Relaxed structures from a DFT study of the reaction O-H* + SnCl4 → O-SnCl3* + HCl (first ligand exchange) on hydroxylated wurtzite ZnO(0001), with 5.6 bridging OH per nm²

They can include metastable forms, forms that only their symmetry keeps from distorting, and reference structures, such as a clean host or a free molecule. Many lattices were held, and may come from another functional. Learned potentials proposed many of the starting structures, and made any amorphous part.

A slab (3 Cl, 11 H, 54 O, 1 Sn and 48 Zn atoms), relaxed in r2SCAN+rVV10 with the first 54 atoms held:
117
Lattice="11.174 0 0 -5.587 9.677 0 0 0 27.5" pbc="T T F"
H 0.863 1.576 6
H 6.45 1.576 6
H 0.863 4.802 6
H 6.45 4.801 6
H 0.863 8.027 6
H 6.45 8.027 6
O 0.86 1.577 6.964
O 6.447 1.577 6.964
O 3.672 3.197 6.997
O 9.259 3.197 6.997
O 0.86 4.803 6.964
O 6.447 4.803 6.964
O -1.915 6.423 6.997
O 3.672 6.423 6.997
O 0.86 8.028 6.964
O 6.447 8.029 6.964
O -1.915 9.648 6.997
O 3.672 9.649 6.997
Zn 4.475 1.585 7.592
Zn 10.062 1.585 7.592
Zn 1.898 3.19 7.625
Zn 7.486 3.19 7.625
Zn -1.112 4.81 7.592
Zn 4.475 4.81 7.592
Zn -3.689 6.416 7.625
Zn 1.899 6.416 7.625
Zn -1.112 8.036 7.592
Zn 4.475 8.036 7.592
Zn -3.689 9.642 7.625
Zn 1.898 9.642 7.625
O 4.606 1.587 9.586
O 10.193 1.587 9.586
O 1.751 3.179 9.559
O 7.339 3.179 9.559
O -0.981 4.812 9.586
O 4.606 4.812 9.586
O 1.752 6.405 9.559
O 7.339 6.405 9.559
O -0.981 8.038 9.586
O 4.606 8.038 9.586
O -3.836 9.63 9.559
O 1.751 9.63 9.559
Zn 3.638 3.2 10.166
Zn 9.225 3.2 10.166
Zn -1.949 6.425 10.166
Zn 3.638 6.425 10.166
Zn -1.949 9.651 10.166
Zn 3.638 9.651 10.166
Zn 0.864 1.565 10.272
Zn 6.451 1.565 10.272
Zn 0.864 4.791 10.272
Zn 6.451 4.79 10.272
Zn 0.864 8.016 10.272
Zn 6.451 8.016 10.272
O 3.57 3.187 12.147
O 9.15 3.173 12.12
O -2.006 6.407 12.123
O 3.601 6.42 12.133
O -1.984 9.633 12.125
O 3.591 9.66 12.138
O 6.454 1.575 12.229
O 0.898 4.806 12.245
O 6.454 4.798 12.224
O 6.468 8.013 12.222
O 0.897 8.05 12.226
O 0.887 1.571 12.255
Zn 4.551 1.577 12.718
Zn 10.137 1.593 12.722
Zn -1.042 4.783 12.65
Zn 4.553 4.798 12.726
Zn -1.021 8.014 12.676
Zn 4.556 8.043 12.697
Zn 1.798 6.445 12.93
Zn -3.785 9.608 12.921
Zn 1.777 3.187 12.978
Zn 7.344 3.19 12.959
Zn 7.358 6.398 12.958
Zn 1.787 9.666 12.972
O 4.487 1.546 14.647
O -1.047 4.719 14.567
O -1.015 7.957 14.601
O 4.544 8.078 14.625
O 10.149 1.641 14.669
O 4.498 4.795 14.656
O 7.321 3.189 14.941
O 7.393 6.386 14.943
O 1.821 6.496 14.942
O -3.737 9.556 14.923
O 7.408 0.024 14.976
O 1.733 3.184 15.064
Zn -1.863 6.353 15.267
Zn 3.732 6.45 15.338
Zn 9.32 0.006 15.355
Zn 0.766 1.457 15.434
Zn 3.698 3.175 15.379
Zn 9.205 3.204 15.363
Zn 0.714 4.89 15.424
Zn -1.832 9.562 15.351
Zn 6.237 1.588 15.612
Zn 6.289 7.987 15.577
Zn 0.711 8.064 15.57
Zn 6.26 4.799 15.672
O 10.94 0.079 16.702
O 5.252 3.14 16.726
O -0.306 6.147 16.704
O 5.271 6.473 16.691
O -0.28 9.506 16.71
O -0.986 3.475 17.136
H -0.45 9.277 17.633
H 10.917 0.039 17.663
H -0.947 2.715 17.732
H 5.179 3.113 17.686
H 5.23 6.463 17.653
Cl 7.709 4.971 18.162
Sn -1.089 5.294 18.278
Cl -1.31 7.373 19.46
Cl 0.077 4.146 19.956

A slab (3 Cl, 11 H, 54 O, 1 Sn and 48 Zn atoms), relaxed in r2SCAN+rVV10 with the first 54 atoms held:
117
Lattice="11.174 0 0 -5.587 9.677 0 0 0 27.5" pbc="T T F"
H 0.863 1.576 6
H 6.45 1.576 6
H 0.863 4.802 6
H 6.45 4.801 6
H 0.863 8.027 6
H 6.45 8.027 6
O 0.86 1.577 6.964
O 6.447 1.577 6.964
O 3.672 3.197 6.997
O 9.259 3.197 6.997
O 0.86 4.803 6.964
O 6.447 4.803 6.964
O -1.915 6.423 6.997
O 3.672 6.423 6.997
O 0.86 8.028 6.964
O 6.447 8.029 6.964
O -1.915 9.648 6.997
O 3.672 9.649 6.997
Zn 4.475 1.585 7.592
Zn 10.062 1.585 7.592
Zn 1.898 3.19 7.625
Zn 7.486 3.19 7.625
Zn -1.112 4.81 7.592
Zn 4.475 4.81 7.592
Zn -3.689 6.416 7.625
Zn 1.899 6.416 7.625
Zn -1.112 8.036 7.592
Zn 4.475 8.036 7.592
Zn -3.689 9.642 7.625
Zn 1.898 9.642 7.625
O 4.606 1.587 9.586
O 10.193 1.587 9.586
O 1.751 3.179 9.559
O 7.339 3.179 9.559
O -0.981 4.812 9.586
O 4.606 4.812 9.586
O 1.752 6.405 9.559
O 7.339 6.405 9.559
O -0.981 8.038 9.586
O 4.606 8.038 9.586
O -3.836 9.63 9.559
O 1.751 9.63 9.559
Zn 3.638 3.2 10.166
Zn 9.225 3.2 10.166
Zn -1.949 6.425 10.166
Zn 3.638 6.425 10.166
Zn -1.949 9.651 10.166
Zn 3.638 9.651 10.166
Zn 0.864 1.565 10.272
Zn 6.451 1.565 10.272
Zn 0.864 4.791 10.272
Zn 6.451 4.79 10.272
Zn 0.864 8.016 10.272
Zn 6.451 8.016 10.272
O 3.595 3.17 12.137
O 9.199 3.213 12.149
O -2.016 6.383 12.129
O 3.582 6.407 12.133
O -1.999 9.629 12.128
O 3.621 9.647 12.114
O 0.898 1.555 12.229
O 6.463 1.62 12.223
O 0.876 4.784 12.249
O 6.447 4.8 12.225
O 0.901 8.038 12.246
O 6.458 8.037 12.227
Zn -1.044 8.004 12.642
Zn 4.553 1.556 12.718
Zn 10.161 1.584 12.704
Zn 4.542 4.793 12.72
Zn 4.551 8.02 12.72
Zn -1.024 4.819 12.786
Zn 7.407 0.022 12.863
Zn 1.788 6.39 12.949
Zn 7.339 6.417 12.934
Zn 1.791 3.16 12.95
Zn 7.388 3.221 12.952
Zn -3.796 9.626 12.986
O 10.134 1.569 14.623
O -1.031 7.916 14.566
O 4.46 8.006 14.641
O 4.555 1.465 14.656
O 4.468 4.766 14.65
O -1.014 4.869 14.752
O 7.422 0.111 14.863
O 7.286 6.416 14.913
O 1.831 3.116 14.957
O 7.422 3.267 14.953
O 1.73 6.423 14.982
O -3.755 9.588 14.979
Zn 0.797 8.178 15.188
Zn 3.737 3.101 15.343
Zn -2.004 6.431 15.345
Zn 9.329 3.183 15.358
Zn 3.668 6.395 15.403
Zn -1.847 9.517 15.388
Zn 3.725 9.644 15.399
Zn 6.323 1.647 15.521
Zn 0.695 1.509 15.61
Zn 0.768 4.684 15.581
Zn 6.224 4.813 15.591
Zn 6.219 8.003 15.611
O -0.293 3.087 16.696
O 5.335 3.079 16.692
O 5.257 6.363 16.726
O -0.325 9.279 16.732
O 5.33 9.599 16.708
O -1.721 6.894 17.336
H 5.228 2.974 17.643
H -0.336 3.193 17.652
H 5.092 6.386 17.674
H 5.156 9.573 17.654
H -1.937 6.157 17.921
Cl 0.972 5.6 18.025
Sn -0.001 7.876 18.045
Cl 2.362 8.615 18.063
Cl -0.671 8.174 20.246

A slab (3 Cl, 11 H, 54 O, 1 Sn and 48 Zn atoms), relaxed in r2SCAN+rVV10 with the first 54 atoms held:
117
Lattice="11.174 0 0 -5.587 9.677 0 0 0 27.5" pbc="T T F"
H 0.863 1.576 6
H 6.45 1.576 6
H 0.863 4.802 6
H 6.45 4.801 6
H 0.863 8.027 6
H 6.45 8.027 6
O 0.86 1.577 6.964
O 6.447 1.577 6.964
O 3.672 3.197 6.997
O 9.259 3.197 6.997
O 0.86 4.803 6.964
O 6.447 4.803 6.964
O -1.915 6.423 6.997
O 3.672 6.423 6.997
O 0.86 8.028 6.964
O 6.447 8.029 6.964
O -1.915 9.648 6.997
O 3.672 9.649 6.997
Zn 4.475 1.585 7.592
Zn 10.062 1.585 7.592
Zn 1.898 3.19 7.625
Zn 7.486 3.19 7.625
Zn -1.112 4.81 7.592
Zn 4.475 4.81 7.592
Zn -3.689 6.416 7.625
Zn 1.899 6.416 7.625
Zn -1.112 8.036 7.592
Zn 4.475 8.036 7.592
Zn -3.689 9.642 7.625
Zn 1.898 9.642 7.625
O 4.606 1.587 9.586
O 10.193 1.587 9.586
O 1.751 3.179 9.559
O 7.339 3.179 9.559
O -0.981 4.812 9.586
O 4.606 4.812 9.586
O 1.752 6.405 9.559
O 7.339 6.405 9.559
O -0.981 8.038 9.586
O 4.606 8.038 9.586
O -3.836 9.63 9.559
O 1.751 9.63 9.559
Zn 3.638 3.2 10.166
Zn 9.225 3.2 10.166
Zn -1.949 6.425 10.166
Zn 3.638 6.425 10.166
Zn -1.949 9.651 10.166
Zn 3.638 9.651 10.166
Zn 0.864 1.565 10.272
Zn 6.451 1.565 10.272
Zn 0.864 4.791 10.272
Zn 6.451 4.79 10.272
Zn 0.864 8.016 10.272
Zn 6.451 8.016 10.272
O 3.598 3.167 12.133
O 9.197 3.219 12.146
O -2.018 6.396 12.125
O 3.578 6.409 12.136
O -1.996 9.627 12.129
O 3.609 9.655 12.126
O 0.896 1.557 12.228
O 6.474 1.603 12.231
O 6.446 4.789 12.221
O 0.903 8.039 12.241
O 6.454 8.043 12.223
O 0.875 4.791 12.251
Zn 4.56 1.554 12.714
Zn 10.16 1.593 12.698
Zn 4.543 4.793 12.712
Zn -1.034 8.006 12.659
Zn 4.548 8.024 12.709
Zn -1.03 4.829 12.775
Zn 7.396 0.002 12.908
Zn 1.793 3.164 12.939
Zn 7.333 6.416 12.914
Zn 7.387 3.213 12.956
Zn 1.78 6.405 12.958
Zn -3.794 9.628 12.981
O 4.563 1.471 14.649
O 10.148 1.611 14.625
O 4.475 4.76 14.642
O -1.02 7.915 14.578
O 4.468 8.019 14.635
O -1.034 4.901 14.737
O 7.42 0.07 14.928
O 1.836 3.125 14.941
O 7.249 6.409 14.881
O 7.43 3.251 14.957
O 1.746 6.415 14.995
O -3.759 9.598 14.975
Zn 3.739 3.1 15.336
Zn -2.041 6.446 15.338
Zn 0.766 8.136 15.348
Zn 3.744 9.675 15.346
Zn -1.836 3.219 15.367
Zn 3.69 6.393 15.371
Zn -1.845 9.52 15.376
Zn 6.32 1.637 15.538
Zn 0.76 4.708 15.54
Zn 0.71 1.533 15.606
Zn 6.229 4.801 15.584
Zn 6.229 8.017 15.595
O 5.335 3.091 16.689
O -0.235 3.188 16.694
O 5.267 6.378 16.728
O -0.328 9.306 16.743
O 5.306 9.63 16.701
O -2.072 7.121 17.239
H 5.245 2.989 17.642
H -0.308 3.316 17.645
H 5.097 6.369 17.676
H 5.18 9.625 17.656
H -2.789 6.858 17.829
Cl 0.732 6.092 17.997
Sn -0.555 8.149 18.3
Cl 1.232 9.119 19.546
Cl -2.17 8.406 19.995

A slab (3 Cl, 11 H, 54 O, 1 Sn and 48 Zn atoms), relaxed in r2SCAN+rVV10 with the first 54 atoms held:
117
Lattice="11.174 0 0 -5.587 9.677 0 0 0 27.5" pbc="T T F"
H 0.863 1.576 6
H 6.45 1.576 6
H 0.863 4.802 6
H 6.45 4.802 6
H 0.863 8.027 6
H 6.45 8.027 6
O 0.86 1.577 6.964
O 6.447 1.577 6.964
O 3.672 3.197 6.997
O 9.259 3.197 6.997
O 0.86 4.803 6.964
O 6.447 4.803 6.964
O -1.915 6.423 6.997
O 3.672 6.423 6.997
O 0.86 8.028 6.964
O 6.447 8.029 6.964
O -1.915 9.648 6.997
O 3.672 9.648 6.997
Zn 4.475 1.585 7.592
Zn 10.062 1.585 7.592
Zn 1.898 3.19 7.626
Zn 7.486 3.19 7.626
Zn -1.112 4.81 7.592
Zn 4.475 4.81 7.592
Zn -3.688 6.416 7.626
Zn 1.898 6.416 7.626
Zn -1.112 8.036 7.592
Zn 4.475 8.036 7.592
Zn -3.688 9.642 7.626
Zn 1.898 9.642 7.626
O 4.606 1.587 9.586
O 10.193 1.587 9.586
O 1.752 3.179 9.559
O 7.339 3.179 9.559
O -0.981 4.812 9.586
O 4.606 4.812 9.586
O 1.752 6.405 9.559
O 7.339 6.405 9.559
O -0.981 8.038 9.586
O 4.606 8.038 9.586
O -3.836 9.63 9.559
O 1.752 9.63 9.559
Zn 3.638 3.2 10.166
Zn 9.225 3.2 10.166
Zn -1.949 6.425 10.166
Zn 3.638 6.425 10.166
Zn -1.949 9.651 10.166
Zn 3.638 9.651 10.166
Zn 0.864 1.565 10.272
Zn 6.451 1.565 10.272
Zn 0.864 4.791 10.272
Zn 6.451 4.79 10.272
Zn 0.864 8.016 10.272
Zn 6.451 8.016 10.272
O 3.593 3.175 12.134
O 9.184 3.218 12.125
O 3.603 6.423 12.134
O -2.004 6.459 12.135
O -1.971 9.614 12.131
O 3.59 9.668 12.147
O 0.876 1.548 12.237
O 6.48 1.603 12.235
O 0.897 4.765 12.231
O 6.454 4.797 12.217
O 6.426 8.018 12.209
O 0.899 8.034 12.253
Zn 4.561 1.561 12.7
Zn 10.135 1.608 12.719
Zn -1.032 4.84 12.667
Zn 4.552 4.799 12.715
Zn -1.008 8.03 12.789
Zn 4.539 8.045 12.758
Zn 1.797 3.145 12.938
Zn 1.795 6.389 12.914
Zn 7.337 6.42 12.924
Zn -3.789 9.587 12.903
Zn 1.785 9.673 12.946
Zn 7.388 3.223 12.954
O 4.553 1.505 14.624
O 4.485 4.767 14.642
O -1.007 4.931 14.587
O 10.12 1.705 14.663
O -0.942 8.002 14.748
O 4.461 8.082 14.689
O 7.439 3.293 14.947
O 1.79 6.327 14.919
O 7.288 6.428 14.886
O -3.777 9.525 14.873
O 7.362 0.075 14.995
O 1.803 3.059 14.984
Zn -2.005 6.446 15.287
Zn 9.289 0.063 15.386
Zn 0.75 1.416 15.411
Zn 3.74 3.121 15.353
Zn -1.828 3.343 15.386
Zn 0.765 4.707 15.422
Zn 3.704 6.412 15.376
Zn -1.912 9.627 15.436
Zn 6.309 1.708 15.492
Zn 0.873 8.045 15.465
Zn 6.244 4.839 15.601
Zn 6.249 8.012 15.697
O 10.859 0.159 16.677
O 5.338 3.111 16.681
O 5.252 6.389 16.703
O -0.471 3.918 16.869
O -0.966 9.672 17.124
O -1.627 6.322 17.272
H -1.047 5.53 17.401
H 10.91 0.105 17.637
H 5.219 2.893 17.611
H -0.175 3.347 17.586
H 5.202 6.411 17.664
Cl 1.284 7.559 17.749
Sn -1.246 8.089 18.179
Cl -3.694 8.31 18.205
Cl -0.929 7.894 20.465

A slab (3 Cl, 11 H, 54 O, 1 Sn and 48 Zn atoms), relaxed in r2SCAN+rVV10 with the first 54 atoms held:
117
Lattice="11.174 0 0 -5.587 9.677 0 0 0 27.5" pbc="T T F"
H 0.863 1.576 6
H 6.45 1.576 6
H 0.863 4.802 6
H 6.45 4.802 6
H 0.863 8.027 6
H 6.45 8.027 6
O 0.86 1.577 6.964
O 6.447 1.577 6.964
O 3.672 3.197 6.997
O 9.259 3.197 6.997
O 0.86 4.803 6.964
O 6.447 4.803 6.964
O -1.915 6.423 6.997
O 3.672 6.423 6.997
O 0.86 8.029 6.964
O 6.447 8.029 6.964
O -1.915 9.648 6.997
O 3.672 9.649 6.997
Zn 4.475 1.585 7.592
Zn 10.062 1.585 7.592
Zn 1.898 3.19 7.626
Zn 7.486 3.19 7.626
Zn -1.112 4.81 7.592
Zn 4.475 4.81 7.592
Zn -3.688 6.416 7.626
Zn 1.899 6.416 7.626
Zn -1.112 8.036 7.592
Zn 4.475 8.036 7.592
Zn -3.688 9.642 7.626
Zn 1.898 9.642 7.626
O 4.606 1.587 9.586
O 10.193 1.587 9.586
O 1.752 3.179 9.559
O 7.339 3.179 9.559
O -0.981 4.812 9.586
O 4.606 4.812 9.586
O 1.752 6.405 9.559
O 7.339 6.405 9.559
O -0.981 8.038 9.586
O 4.606 8.038 9.586
O -3.835 9.631 9.559
O 1.752 9.631 9.559
Zn 3.638 3.2 10.166
Zn 9.225 3.2 10.166
Zn -1.949 6.425 10.166
Zn 3.638 6.425 10.166
Zn -1.949 9.651 10.166
Zn 3.638 9.651 10.166
Zn 0.864 1.565 10.272
Zn 6.451 1.565 10.272
Zn 0.864 4.791 10.272
Zn 6.451 4.791 10.272
Zn 0.864 8.016 10.272
Zn 6.451 8.016 10.272
O 3.588 3.174 12.137
O 9.187 3.201 12.125
O -2.008 6.426 12.124
O 3.6 6.413 12.132
O 3.569 9.645 12.146
O -2.027 9.661 12.12
O 0.864 1.572 12.229
O 0.895 4.774 12.226
O 6.467 4.811 12.222
O 0.895 8.018 12.245
O 6.452 8.025 12.224
O 6.472 1.577 12.254
Zn 4.548 1.564 12.72
Zn 10.135 1.581 12.717
Zn -1.023 4.82 12.677
Zn 4.555 4.791 12.697
Zn 4.55 8.035 12.725
Zn -1.045 8.052 12.651
Zn 7.387 3.216 12.922
Zn 1.796 6.378 12.929
Zn 1.783 3.159 12.972
Zn 7.357 6.426 12.959
Zn -3.835 9.633 12.961
Zn 1.776 9.637 12.976
O 10.07 1.604 14.647
O 4.544 4.752 14.624
O -1.016 4.871 14.603
O -1.05 8.113 14.567
O 4.561 1.513 14.667
O 4.498 8.032 14.655
O 7.433 3.273 14.925
O 1.818 6.332 14.941
O 7.394 6.443 14.944
O -3.855 9.64 14.942
O 1.82 3.127 14.976
O 1.73 9.644 15.062
Zn 3.73 6.379 15.337
Zn -1.861 6.477 15.27
Zn 6.35 1.693 15.437
Zn 3.732 3.147 15.354
Zn -1.836 3.266 15.352
Zn 0.712 7.94 15.423
Zn -1.971 9.631 15.361
Zn 3.695 9.651 15.377
Zn 0.645 1.564 15.615
Zn 0.711 4.76 15.566
Zn 6.288 4.843 15.576
Zn 6.26 8.029 15.673
O 10.836 0.007 16.726
O 5.348 3.067 16.704
O -0.281 3.315 16.708
O 5.271 6.354 16.691
O -0.309 6.684 16.705
O -0.987 9.36 17.134
H -0.446 3.536 17.635
H 10.764 0.032 17.686
H 4.643 0.443 17.729
H 5.328 3.109 17.666
H 5.23 6.363 17.653
Cl -3.464 7.865 18.167
Sn -1.087 7.542 18.278
Cl -1.309 5.471 19.472
Cl 0.095 8.693 19.944

A slab (3 Cl, 11 H, 54 O, 1 Sn and 48 Zn atoms), relaxed in r2SCAN+rVV10 with the first 54 atoms held:
117
Lattice="11.174 0 0 -5.587 9.677 0 0 0 27.5" pbc="T T F"
H 0.863 1.576 6
H 6.45 1.576 6
H 0.863 4.802 6
H 6.45 4.801 6
H 0.863 8.027 6
H 6.45 8.027 6
O 0.86 1.577 6.964
O 6.447 1.577 6.964
O 3.672 3.197 6.997
O 9.259 3.197 6.997
O 0.86 4.803 6.964
O 6.447 4.803 6.964
O -1.915 6.423 6.997
O 3.672 6.423 6.997
O 0.86 8.028 6.964
O 6.447 8.029 6.964
O -1.915 9.648 6.997
O 3.672 9.649 6.997
Zn 4.475 1.585 7.592
Zn 10.062 1.585 7.592
Zn 1.898 3.19 7.625
Zn 7.486 3.19 7.625
Zn -1.112 4.81 7.592
Zn 4.475 4.81 7.592
Zn -3.689 6.416 7.625
Zn 1.899 6.416 7.625
Zn -1.112 8.036 7.592
Zn 4.475 8.036 7.592
Zn -3.689 9.642 7.625
Zn 1.898 9.642 7.625
O 4.606 1.587 9.586
O 10.193 1.587 9.586
O 1.751 3.179 9.559
O 7.339 3.179 9.559
O -0.981 4.812 9.586
O 4.606 4.812 9.586
O 1.752 6.405 9.559
O 7.339 6.405 9.559
O -0.981 8.038 9.586
O 4.606 8.038 9.586
O -3.836 9.63 9.559
O 1.751 9.63 9.559
Zn 3.638 3.2 10.166
Zn 9.225 3.2 10.166
Zn -1.949 6.425 10.166
Zn 3.638 6.425 10.166
Zn -1.949 9.651 10.166
Zn 3.638 9.651 10.166
Zn 0.864 1.565 10.272
Zn 6.451 1.565 10.272
Zn 0.864 4.791 10.272
Zn 6.451 4.79 10.272
Zn 0.864 8.016 10.272
Zn 6.451 8.016 10.272
O 3.596 3.174 12.126
O 9.181 3.212 12.135
O 3.591 6.396 12.147
O -1.969 6.453 12.131
O -2.01 9.61 12.134
O 3.6 9.642 12.133
O 0.868 1.583 12.22
O 6.48 1.608 12.23
O 0.895 4.776 12.236
O 6.467 4.83 12.237
O 6.427 8.034 12.209
O 0.9 8.018 12.251
Zn 4.551 1.551 12.667
Zn 10.139 1.587 12.714
Zn -1.022 4.829 12.698
Zn 4.553 4.782 12.718
Zn -1.008 8.043 12.782
Zn 4.538 8.021 12.751
Zn 7.382 3.228 12.934
Zn 7.389 6.467 12.905
Zn -3.843 9.634 12.926
Zn 1.793 9.661 12.916
Zn 1.8 3.158 12.962
Zn 1.788 6.383 12.95
O 4.57 1.464 14.587
O 10.07 1.612 14.641
O -1.039 4.876 14.624
O 4.539 4.683 14.664
O 4.46 7.982 14.682
O -0.946 8.076 14.737
O 7.37 0.05 14.918
O -3.768 6.535 14.876
O -3.891 9.634 14.89
O 1.846 3.101 14.956
O 7.387 3.319 14.981
O 1.778 6.309 14.996
Zn -1.851 3.258 15.346
Zn -2.01 9.625 15.288
Zn 6.345 1.673 15.42
Zn 3.755 3.053 15.391
Zn 6.343 4.969 15.408
Zn 3.704 6.324 15.381
Zn -1.901 6.447 15.426
Zn 3.697 9.647 15.375
Zn 0.71 4.691 15.513
Zn 0.861 8.003 15.481
Zn 0.652 1.546 15.604
Zn 6.247 8.046 15.693
O -0.257 3.265 16.684
O 5.277 6.239 16.673
O 5.252 9.662 16.707
O 5.116 2.47 16.871
O -0.832 6.428 17.054
O 3.983 0.056 17.276
H 4.55 0.857 17.401
H 5.416 3.035 17.591
H -0.375 3.458 17.62
H 5.322 6.288 17.633
H 5.186 9.64 17.668
Cl 1.342 8.564 17.754
Cl -3.603 7.649 18.168
Sn -1.167 7.969 18.162
Cl -0.872 8.122 20.454
